First-principles data

According to AMSET without the carriers' screening of phonons (r²SCAN's bands fitted to HSE06's, with spin-orbit coupling), BeCu2SiS4 in I-42m has an n-type carrier mobility at 600 K computed with AMSET of 36 cm²/Vs, an AMSET-calculated power factor (PF) at 600 K, maximised over electron concentration of 27.9 μW/(cm K²), a Seebeck coefficient calculated with AMSET at 600 K and an electron concentration of 10¹⁹ cm⁻³ of -447 uV/K, a peak n-type ZT at 600 K with an assumed lattice thermal conductivity of 0.85, an AMSET electron mobility along the second-best axis at 600 K of 49 cm²/Vs and an inverse electron lifetime due to polar phonons in the impurity-free crystal at 600 K of 65.4 per ps.

At the AMSET without the carriers' screening of phonons (r²SCAN's bands fitted to HSE06's, with spin-orbit coupling) level, BeCu2GeSe4 in I-4 (temperature: 600, bands: hse06, carriers: electrons, doping: 19) shows an n-type carrier mobility at 600 K computed with AMSET of 122 cm²/Vs, an AMSET electron mobility along the second-best axis at 600 K of 125 cm²/Vs, a polar optical phonon (POP) fraction of intrinsic electron scattering at 600 K of 83 %, an inverse electron lifetime due to polar phonons in the impurity-free crystal at 600 K of 32.0 per ps, an electron drift mobility μ computed using AMSET at a carrier density of 10¹⁹ cm⁻³ and 600 K of 82 cm²/Vs and an electrical conductivity at an electron concentration of 10¹⁹ cm⁻³ and 600 K (AMSET) of 131 S/cm.

According to AMSET without the carriers' screening of phonons (r²SCAN's bands fitted to HSE06's, with spin-orbit coupling), GaMg2CuSe4 in I-42m has an n-type carrier mobility at 600 K computed with AMSET of 123 cm²/Vs, an AMSET-calculated power factor (PF) at 600 K, maximised over electron concentration of 4.6 μW/(cm K²), a Seebeck coefficient calculated with AMSET at 600 K and an electron concentration of 10¹⁹ cm⁻³ of -179 uV/K, a peak n-type ZT at 600 K with an assumed lattice thermal conductivity of 0.23, an AMSET electron mobility along the second-best axis at 600 K of 123 cm²/Vs and an inverse electron lifetime due to polar phonons in the impurity-free crystal at 600 K of 70.1 per ps.

At the AMSET without the carriers' screening of phonons (r²SCAN's bands fitted to HSE06's, with spin-orbit coupling) level, MgAg2SiTe4 in I-4 (temperature: 600, bands: hse06, carriers: electrons, doping: 19) shows an n-type carrier mobility at 600 K computed with AMSET of 80 cm²/Vs, an AMSET electron mobility along the second-best axis at 600 K of 83 cm²/Vs, a polar optical phonon (POP) fraction of intrinsic electron scattering at 600 K of 88 %, an inverse electron lifetime due to polar phonons in the impurity-free crystal at 600 K of 60.2 per ps, an electron drift mobility μ computed using AMSET at a carrier density of 10¹⁹ cm⁻³ and 600 K of 54 cm²/Vs and an electrical conductivity at an electron concentration of 10¹⁹ cm⁻³ and 600 K (AMSET) of 87 S/cm.

At the AMSET without the carriers' screening of phonons (r²SCAN's bands fitted to HSE06's, with spin-orbit coupling) level, InSiTe3 in P-31m shows an n-type carrier mobility at 600 K computed with AMSET of 43 cm²/Vs, a Seebeck coefficient calculated with AMSET at 600 K and an electron concentration of 10¹⁹ cm⁻³ of -370 uV/K, an AMSET electron mobility along the second-best axis at 600 K of 41 cm²/Vs, an inverse electron lifetime due to polar phonons in the impurity-free crystal at 600 K of 97.5 per ps, a polar optical phonon (POP) fraction of intrinsic electron scattering at 600 K of 96 % and an electrical conductivity at an electron concentration of 10¹⁹ cm⁻³ and 600 K (AMSET) of 63 S/cm.

According to AMSET without the carriers' screening of phonons (r²SCAN's bands fitted to HSE06's, with spin-orbit coupling), ordered In0.25Ga0.75Te in P6_3mc has an n-type carrier mobility at 600 K computed with AMSET of 109 cm²/Vs, an AMSET-calculated power factor (PF) at 600 K, maximised over electron concentration of 21.3 μW/(cm K²), a Seebeck coefficient calculated with AMSET at 600 K and an electron concentration of 10¹⁹ cm⁻³ of -329 uV/K, a peak n-type ZT at 600 K with an assumed lattice thermal conductivity of 0.82, an AMSET electron mobility along the second-best axis at 600 K of 122 cm²/Vs and an inverse electron lifetime due to polar phonons in the impurity-free crystal at 600 K of 45.2 per ps.

According to AMSET without the carriers' screening of phonons (r²SCAN's bands fitted to HSE06's, with spin-orbit coupling), MgHg2Se3 in Imm2 has an n-type carrier mobility at 600 K computed with AMSET of 150 cm²/Vs, an AMSET-calculated power factor (PF) at 600 K, maximised over electron concentration of 3.0 μW/(cm K²), a Seebeck coefficient calculated with AMSET at 600 K and an electron concentration of 10¹⁹ cm⁻³ of -124 uV/K, a peak n-type ZT at 600 K with an assumed lattice thermal conductivity of 0.15, an AMSET electron mobility along the second-best axis at 600 K of 141 cm²/Vs and an inverse electron lifetime due to polar phonons in the impurity-free crystal at 600 K of 103.5 per ps.

According to AMSET without the carriers' screening of phonons (r²SCAN's bands fitted to HSE06's, with spin-orbit coupling), ordered Mg0.5Zn0.5Te in P-4m2 has an n-type carrier mobility at 600 K computed with AMSET of 122 cm²/Vs, an AMSET-calculated power factor (PF) at 600 K, maximised over electron concentration of 6.7 μW/(cm K²), a Seebeck coefficient calculated with AMSET at 600 K and an electron concentration of 10¹⁹ cm⁻³ of -183 uV/K, a peak n-type ZT at 600 K with an assumed lattice thermal conductivity of 0.23, an AMSET electron mobility along the second-best axis at 600 K of 128 cm²/Vs and an inverse electron lifetime due to polar phonons in the impurity-free crystal at 600 K of 76.0 per ps.